Computed values

## amorphous Ga-Zn mixed oxide with a molar Ga-to-Zn ratio of 1:2, Zn atom (bonded to 4 O at 1.94 to 1.98 Å), pristine, quenched model 2
r2SCAN meta-GGA results
remark: such values missed their lab check; a learned potential made the glass
QCC C_Q for Zn-67: -22.0 MHz
electric field gradient asymmetry parameter: 0.59

## reaction Ni(acac)2* → Ni(CH3C(O)CC(CH3)O)(acac)* + H* on Al/Ni-terminated NiAl(110) precovered with 12.2 Al per nm², 1.64 nm² cell, acac: acetylacetonate
optB88-vdW//rev-vdW-DF2 results
remark: the same calculation in rev-vdW-DF2 missed its lab check on clean surfaces' barriers; it binds differently on the clean surface
ΔETS relative to the clean surface (gas-phase reference for both): -2.11 eV

## TiSi2 (titanium disilicide) (Cmcm, #63), W_Si, Si site, Wyckoff 4c, nearest neighbor Si, dNN = 2.51 Å
PBEsol + defect scattering theory results
remark: not checked against measurements
average residual resistivity per at.% over crystal directions, dilute limit: 92.7 μΩ cm per at.%

## c-silicon, nearest-neighbor As_Si–V_Si pair, most stable configuration on the diffusion path
DD-r2SCAN results
remark: a rival form or path lies close; the same calculation in r2SCAN missed its lab check
relaxation volume in charge state 0: -13.8 Å3

## gas-phase reaction Ru(C6H6)(C4H6) → Ru(C6H6) + butadiene, C4H6: butadiene
ωB97M(2)//PBE0-D3(BJ) results
remark: not checked against measurements; far from the other functionals
BDE at 298 K: 393.7 kJ mol⁻¹

## amorphous HfO2 with 6.7 OH per nm², surface Hf atom (bonded to 6 O, and to F of the adsorbate; 3.0 Å below the adsorbate-free surface's top heavy atom) beside reacted HF (split into F (on Hf) and H (on O)), coverage 0.84 per nm²
r2SCAN+rVV10 results
remark: one small patch, and a learned potential made the glass; other products may be lower
shortest Hf–O bond length: 2.07 Å
longest Hf-O bond distance: 2.32 Å
r(Hf_surf–F_ads): 2.00 Å

## gas-phase dissociation InMe3(PH3) → InMe3 + PH3
PBE0-D3(BJ)//ωB97X-D3(BJ) results
remark: not checked against measurements
D_0: 0.33 eV

## F-43m GaAs with [Se_As] = 1.4×10²¹ cm⁻³ (6.25% of As sites), periodically repeated neutral dopants, lattice constants fixed at the undoped r2SCAN values, no SOC
LAK on r2SCAN geometries results
remark: the same calculation in HSE06 missed its lab check
calculated dopant-induced band-gap change ΔEg between host-derived band edges: -0.053 eV

## one N atom replacing one O atom in a-InGaZnO4, relative to half a molecule each of N2 and O2, electron chemical potential at the CBM, O site with original nearest neighbours Ga at 1.89, 1.89 Å and In at 2.20 Å
HISS results
remark: a learned potential made the glass; not checked against measurements, and a related check on crystals missed; one site in one model
formation energy of the defect in the +1 charge state: 5.86 eV
formation energy of the defect in the -1 charge state: 3.57 eV

## Cu (Fm-3m), free-standing 0.72 nm thick (100) film, 4 atomic layers, with 7.8 H atoms/nm² adsorbed in an ordered layer on the top face, 300 K, current along [011], by projection on atomic spheres
r2SCAN meta-GGA results
ballistic conductance fraction on the H adatoms: 1.9 %
G_layer/G_total (ballistic, layer 1 from the top): 25.9 %
G_layer/G_total (ballistic, layer 2 from the top): 24.5 %
G_layer/G_total (ballistic, layer 3 from the top): 23.6 %
G_layer/G_total (ballistic, layer 4 from the top): 24.1 %

## product complex of the gas-phase reaction H2O + Si(OH)3(Si(OH)3) → SiH(OH)3 + Si(OH)4, singlet; second reactant: a molecular model of an oxygen vacancy, which is an Si-Si bond; surface modeled: silica
ωB97X-D3(BJ) results
entropy difference ΔS vs. free reactants (298 K, 1 bar): -150.8 J/(mol K)
Hirshfeld charge of the first reactant fragment: -0.17 e

## MeSH adsorbed on Si0.5Ge0.5(100)-(2×1), with one H on each dimer atom, coverage 0.82 per nm², intact
r2SCAN+rVV10 results
remark: one random arrangement of the alloy
closest-contact distance between adsorbate S and surface H atoms not bonded to each other: 3.04 Å
largest Δr(C–H) upon adsorption: 0.003 Å
largest Δr(S–C) upon adsorption: -0.003 Å
largest Δr(S–H) upon adsorption: 0.001 Å

## α-Al2O3 (R-3c), Se on O's site, net spin 0 μB at charge +2 and 1 μB at charge +1
HISS results
remark: one charge is never the lowest (negative U); a lower electronic state was found; such values missed their lab check
photon energy of vertical emission on electron capture at charge +2, if radiative: 3.54 eV
E_abs for electron photoemission to the conduction band from q = +1 (vertical): 9.03 eV
vertical emission energy for radiative capture of a hole by the defect in charge state +1: 0.42 eV
vertical photoionization energy for hole emission from charge state +2: 5.91 eV

## α-cristobalite SiO2(101) with 4.9 single silanols per nm², reaction B-O-H* + Hf(NMe2)4 → B-O-Hf(NMe2)3* + HNMe2 (next cycle's ligand exchange; following O-H* + BCl3 → O-BCl2* + HCl and then O-BCl2* + H2O → O-BCl(OH)* + HCl and then O-BCl(OH)* + H2O → O-B(OH)2* + HCl; the grafted B is bonded to one O of the surface), 1.63 nm² cell
transition-state theory on RPBE//r2SCAN+rVV10 results
remark: r2SCAN+rVV10 missed its lab check on barriers; a lower path may exist; the products lie above the transition state
log10 k (s⁻¹) for barrier crossing from the adsorbed state, 100 °C: 5.1
log10 k (s⁻¹) for barrier crossing from the adsorbed state, 200 °C: 6.7
log10 k (s⁻¹) for barrier crossing from the adsorbed state, 300 °C: 7.7
log10 k (s⁻¹) for barrier crossing from the adsorbed state, 400 °C: 8.4

## pristine TiN(100) after an uptake of 8.4 F atoms nm⁻², recoil ejection of F from the surface, outermost F atom with 1 F-Ti bond to the surface, 6.553 eV recoil along the outward surface normal, 0.71 nm² cell, 0 K, single trajectory
r2SCAN molecular dynamics results
potential energy gained by the system at time 6.92 fs: 1.60 eV
potential energy gained by the system at time 15.3 fs: 3.32 eV
potential energy gained by the system at time 24.01 fs: 4.35 eV
potential energy gained by the system at time 36.91 fs: 5.08 eV
potential energy gained by the system at time 52.22 fs: 5.40 eV

## Ge (germanium) (Fd-3m, #227), ordered alloy formed by replacing 1 out of every 8 Ge atoms with Si, Ge7Si (P-43m), uncharged cell, stretched in the [111] direction with all other strains free to relax
RPBE results
true stress in tension at 1% strain: 1.19 GPa
true stress in tension at 2.5% strain: 2.82 GPa
true stress in tension at 5% strain: 5.56 GPa
true stress in tension at 7.5% strain: 7.73 GPa
true stress in tension at 10% strain: 9.53 GPa
true stress in tension at 12.5% strain: 10.9 GPa